Simulation summary

DD-PBE0 on HSE06 geometries run on α-Al2O3 in R-3c, La on Al's site next to Zr on Al's site, charge +2, spin 1/2, about C1 symmetry, nucleus: O with 3 Al at 1.87 to 1.94 Å, 1 O at 2.09 Å and 1 La at 2.21 Å, 2.09 Å from the atom with the most spin finished: ¹⁷O Fermi contact term = -82.7 MHz, ¹⁷O anisotropic HFCC A_aniso (A∥ = A_iso + 2A_aniso) = -63.1 MHz, ¹⁷O CQ = -5.59 MHz, N↑ − N↓ in the atom's Voronoi cell = 0.364 electrons
HSE06 run on monoclinic zirconium(IV) oxide in P2_1/c, #14, Cl_O–Ca_Zr complex, charge 0, spin 1/2, on the O site with 3 Zr at a mean 2.09 Å, about C1 symmetry, nucleus: O with 3 Zr at 2.06 to 2.18 Å, 2.44 Å from the atom with the most spin (remark: this charge is never the stable one) finished: ¹⁷O Fermi contact term = -23.2 MHz, ¹⁷O anisotropic HFCC A_aniso (A∥ = A_iso + 2A_aniso) = -15.2 MHz, N↑ − N↓ in the atom's Voronoi cell = 0.087 electrons, local s-channel spin population (PAW-sphere projection) = 0.003 electrons, p-orbital spin population in the atom's PAW sphere = 0.078 electrons
PBEsol on HSE06 geometries run on monoclinic HfO2 in P21/c, C on O's site next to Sr on Hf's site, charge -1, spin 1/2, on the O site with 3 Hf at a mean 2.08 Å, about C1 symmetry, nucleus: O with 1 C at 1.47 Å and 3 Hf at 2.19 to 2.24 Å, 1.47 Å from the atom with the most spin finished: ¹⁷O Fermi contact term = -4.62 MHz, ¹⁷O anisotropic HFCC A_aniso (A∥ = A_iso + 2A_aniso) = -11.5 MHz, ¹⁷O CQ = -6.65 MHz, N↑ − N↓ in the atom's Voronoi cell = 0.072 electrons